formula & symmetry & system & theory & remark & result \\
\hline
Ti2IClBr4 & Pm & on the lattice of Zr2IClBr4 & r2SCAN+D3(BJ) & - & frequency of the lowest Γ-point optical mode (negative values denote imaginary frequencies) 31.45 cm⁻¹ \\
LaCuAuGe$_{2}$ & I$\bar{4}$m2 & - & r2SCAN & - & ρλ figure of merit for c-axis transport 17.41 10⁻¹⁶ Ω m² \\
monoclinic BaCO3 & P21/m & at 12 GPa & mBJ & - & calculated minimum direct energy gap 6.588 eV \\
Cd$_{5}$ZnSe$_{4}$Te$_{2}$ & Cm & - & PBEsol & - & Debye temperature (elastic) 181.3 K \\
In$_{5}$Al$_{2}$P$_{4}$As$_{3}$ & R3m & (0001)-plane biaxial strain: +2.4% & r2SCAN & - & V/N 26.2 A^3/atom \\
Ac$_{4}$N$_{2}$Se$_{2}$O & Cm & - & PBEsol & doubtful & orientationally averaged effective hole mass (harmonic average) 2.023 mₑ \\
RaBaSe$_{2}$ & R$\bar{3}$m & - & PET-MAD-S 1.6 (machine-learned potential) & - & V/N 38.2 A^3/atom \\
ScAs$_{3}$Se$_{2}$Te$_{4}$ & R3m & - & r2SCAN+rVV10 & - & enthalpy of formation -0.43 eV per atom \\
W$_{2}$NbIr & P4$_{2}$/mmc & - & PBEsol & - & V/N 15.7 A^3/atom \\
GeSi$_{5}$N$_{8}$ & F$\bar{4}$3m & - & PET-OMAD-S (machine-learned potential) & - & V/N 8.5 A^3/atom \\
Zr$_{3}$RhZn$_{3}$Ge$_{2}$ & P$\bar{6}$2m & - & r2SCAN & - & enthalpy of formation -0.70 eV per atom \\
ZnSn & P$\bar{6}$m2 & - & MS2 & - & V/N 21.1 A^3/atom \\
BaSrMgMoO$_{6}$ & F$\bar{4}$3m & - & DD-r2SCANH & - & calculated bandgap energy 4.21 eV \\
MnCo$_{4}$InGa$_{2}$ & Pmmm & - & SevenNet-l3i5 (machine-learned potential) & doubtful: it relaxed to a cell whose proportions differ from the given one's by over 8% & bulk modulus 172 GPa \\
AgCuGa₂SSeTe₂ & P1, No. 1 & - & HSE06 & - & V/N 25.4 A^3/atom \\
Cd$_{3}$HgSb$_{4}$AsP$_{3}$ & Cm & - & HSE06 & - & V/N 24.1 A^3/atom \\